DFT results

ThMn12-type TiBe12 by revPBE => isotropic shear modulus 130 GPa, isotropic Young's modulus 288 GPa, isotropic Poisson's ratio 0.106, elastic constant C11 341 GPa, elastic constant C12 -1.3 GPa, elastic constant C13 34.1 GPa; vs experimental value: shear modulus 128 GPa (D2b), Young's modulus 282 GPa (D2b), Poisson's ratio 0.099 (D2b)
In in I4/mmm by GGA-PBE => isotropic shear modulus 4.26 GPa, isotropic Young's modulus 12.3 GPa, isotropic Poisson's ratio 0.443, elastic constant C11 45.7 GPa, elastic constant C12 26.6 GPa, elastic constant C13 35.2 GPa; vs experimental value: shear modulus 3.8 GPa (tetragonal), Young's modulus 10.7 GPa (tetragonal), Poisson's ratio 0.45 (tetragonal), C11 44.5 GPa (single crystal, 293 K), C12 40.06 GPa (bct, single crystal, 300 K), C13 41.51 GPa (bct, single crystal, 300 K)